DFT results

Calculations on I substituting for Se (site 1 of 3) in Cs2GeSe3 [C2/m] (1 in 18) with BEEF-vdW yield a total spin magnetic moment of the cell of 1.001 μB and a highest spin moment of any atom of 0.123 μB.